Simulation summary

1. a single Cu adatom on Ru(0001) with Cu in a quarter of its top layer: r2SCAN+rVV10 (remark: this method missed its lab check on metal adatoms; the slab's magnetism may be an artefact; the added element's arrangement is assumed) adsorption energy referenced to the isolated gas-phase atom (negative if bound) -3.550 eV
2. a single W adatom on two layers of pseudomorphic Mo on W(110): RPBE (remark: the same calculation in r2SCAN+rVV10 missed its lab check on metal adatoms; the added element's arrangement is assumed) adsorption energy referenced to the isolated gas-phase atom (negative if bound) -6.059 eV
3. isolated Ru atom on Mo(110) with a (2×1) O superstructure (1/2 ML, triply coordinated hollow sites): rev-vdW-DF2 (remark: the same calculation in r2SCAN+rVV10 missed its lab check on metal adatoms; the adatom is metastable, as it's lower once it enters or rearranges the surface) adsorption energy referenced to the isolated gas-phase atom (negative if bound) -5.262 eV
4. individual Cu adatom on Cu(100) with a 25% monolayer coverage of O: DFT (PBEsol) (remark: the same calculation in r2SCAN+rVV10 missed its lab check on metal adatoms; the added element's arrangement is assumed) adsorption energy referenced to the isolated gas-phase atom (negative if bound) -3.039 eV
5. single Cl adatom on 1L-WSe₂: HSE06+D3(BJ)//r2SCAN+rVV10 (remark: not checked against measurements) adsorption energy referenced to the isolated gas-phase atom (negative if bound) -0.951 eV
6. adsorbed Ir monomer on compressively strained Ta(110) (3%, biaxial): DFT (PBEsol) (remark: the same calculation in r2SCAN+rVV10 missed its lab check on metal adatoms) adsorption energy referenced to the isolated gas-phase atom (negative if bound) -8.892 eV
7. adsorbed Ir monomer on compressively strained Co(0001) (1.5%, biaxial): RPBE (remark: the same calculation in r2SCAN+rVV10 missed its lab check on metal adatoms) adsorption energy referenced to the isolated gas-phase atom (negative if bound) -4.916 eV
8. a single Al adatom on Au(111): r2SCAN+rVV10 (remark: this method missed its lab check on metal adatoms) adsorption energy referenced to the isolated gas-phase atom (negative if bound) -3.529 eV
9. one Pt atom adsorbed on bare β-Mo₂N-type tetragonal W₂N(001): r2SCAN+rVV10 (remark: this method missed its lab check on metal adatoms; the slab's magnetism may be an artefact; the surface is metastable, as it has a lower form) adsorption energy referenced to the isolated gas-phase atom (negative if bound) -6.588 eV
10. molybdenum adatom on aluminum (111): RPBE (remark: the same calculation in r2SCAN+rVV10 missed its lab check on metal adatoms; a lower site may have been missed; functionals disagree on its spin) adsorption energy referenced to the isolated gas-phase atom (negative if bound) -2.657 eV
11. a single C adatom on bare GaN(10-10): DFT (PBEsol) (remark: not checked against measurements; the adatom is metastable, as it's lower once it enters or rearranges the surface) adsorption energy referenced to the isolated gas-phase atom (negative if bound) -5.350 eV
12. a single Ti adatom on Ir(111): DFT (PBEsol) (remark: the same calculation in r2SCAN+rVV10 missed its lab check on metal adatoms) adsorption energy referenced to the isolated gas-phase atom (negative if bound) -7.184 eV
13. copper adatom on palladium (110): DFT (PBEsol) (remark: the same calculation in r2SCAN+rVV10 missed its lab check on metal adatoms) adsorption energy referenced to the isolated gas-phase atom (negative if bound) -4.041 eV
14. isolated Zn atom adsorbed on the bare Ta termination of θ-TaN(0001): rev-vdW-DF2 (remark: the same calculation in r2SCAN+rVV10 missed its lab check on metal adatoms) adsorption energy referenced to the isolated gas-phase atom (negative if bound) -1.710 eV
15. one Cu adatom on unpassivated Si(100) with buckled Si–Si dimers in a p(2×2) arrangement: DFT (PBEsol) (remark: the same calculation in r2SCAN+rVV10 missed its lab check on metal adatoms; the adatom is metastable, as it's lower once it enters or rearranges the surface) adsorption energy referenced to the isolated gas-phase atom (negative if bound) -3.468 eV